{"formula": "[CuF4(H2O)2]⁻ dissolved in water", "case": "six-coordinate octahedral, total spin 1", "xc": "B3LYP-D4/C-PCM with 12 explicit outer waters", "Cu–F bond length (avg.) [Å]": 1.925, "average copper–water bond length [Å]": 2.021, "number of H-bonds donated to outer-shell waters": 4, "number of H-bonds accepted by the solute from the outer waters": 7}